| compound | symmetry | system | functional | remark | result |
|---|---|---|---|---|---|
| triclinic Sn₃Se₂S₄ | P-1, no. 2 | atomically thin sheet, 2 monolayers | PBEsol+D3 | - | VBM depth below vacuum 6.39 eV |
| hexagonal titanium molybdenum nitride (TiMoN₂) | P-6m2, no. 187 | (11-20) facet, 7.2 Å slab | PBEsol | - | surface energy per unit area 2.42 J/m2 |
| trigonal titanium sulfide (TiS₂) | P-3m1, no. 164 | - | r2SCAN+rVV10 | doubtful | near-Fermi-level density of states (DOS, window half-width ≈ 0.2 eV) 0.108 states/eV per atom |
| cubic lutetium scandium sulfide (Lu₃ScS₄) | Pm-3m, no. 221 | - | PBEsol | - | near-Fermi-level density of states (DOS, window half-width ≈ 0.4 eV) 0.450 states/eV per atom |